At the r2SCAN + spin-orbit coupling level, negative charge carriers (e⁻) in C₆H₄Ag₂N₄ [P2₁/c, monoclinic] shows a thermopower S with 1e+18 carriers/cm³ at 600 K of -661 uV/K, a thermopower S with 1e+19 carriers/cm³ at 600 K of -462 uV/K, a thermopower S with 1e+20 carriers/cm³ at 600 K of -265 uV/K and a thermopower S with 1e+21 carriers/cm³ at 600 K of -83 uV/K.
According to DFT (r2SCAN), As4 Ca3 Cu2 Zn2 [P3̄m1, trigonal] (T = 300 K) has a κ-weighted median phonon group velocity for transport along the most conductive direction of 1.9 km s⁻¹ and a median τ of heat-carrying phonons along the κ_max direction of 8.6 ps.
At the DFT (r2SCAN) level, CaInF3 [R3m] (at 300 K) shows a lattice thermal conductivity κL in the a direction of 1.9 W/m-K, a LTC along the b-axis of 1.9 W/m-K and a κph ∥ c of 1.9 W/m-K.
At the r2SCAN+rVV10 level, Ca1 Cd2 Sb2 [P3̄m1, trigonal] (T = 300 K) shows a 50% quantile of the κL-weighted phonon frequency distribution for a 100 nm grain size of 37 cm-1 and a 90% quantile of the κL-weighted phonon frequency distribution for a 100 nm grain size of 112 cm-1.